Calculated properties

| crystal | system | method | remark | segregation energy from the ninth atomic layer to the top atomic layer (a covered site) (negative if favourable) [eV] | segregation energy from the ninth atomic layer to the top atomic layer (a threefold site next to one anion) (negative if favourable) [eV] | segregation energy from the ninth to the third atomic layer (negative if favourable) [eV] | energy change on moving the solute from the ninth to the fifth atomic layer (negative if favourable) [eV] | segregation energy, atomic layer 9 → atomic layer 7 (negative values favor segregation) [eV] |
|---|---|---|---|---|---|---|---|---|
| H-passivated GaP(001) with a 2×2 reconstruction | neutral Si atom on P's site, one hydrogen atom per dimer, 1.18 nm² surface cell | HSE06-D3(BJ)//r²SCAN+rVV10 | r2SCAN+rVV10 missed its lab check; its electronic state is in doubt | -1.07 | -1.06 | -0.57 | -0.01 | -0.06 |